* hydrogen-passivated Si0.5Ge0.5(100)-(2×1) surface with a single H on every dimer atom, reaction Ge-H* + HfCl4 → Ge-HfCl3* + HCl, A = 1.22 nm² per cell: r²SCAN+rVV10 (remark: one random arrangement of the alloy) interatomic distance across the newly formed Hf–Ge bond in the relaxed product 2.65 Å
* Ge(100)-(2×1)-H with singly H-terminated dimer atoms, reaction Ge-H* + HfCl4 → Ge-HfCl3* + HCl (ligand exchange on a hydrogen-ended surface), A = 1.28 nm² per surface cell: r²SCAN+rVV10 interatomic distance of the newly created Hf-Ge bond in the reaction product 2.65 Å